Calculated properties

1. rhombohedral intermetallic SrAg₂Cu (R3m): HSE06 calculated energy band gap 0.00 eV
2. cubic aluminum orthovanadate (AlVO₄) (F4̄3m), P = 6 GPa: GW (G0W0@PBE) calculated energy band gap 6.71 eV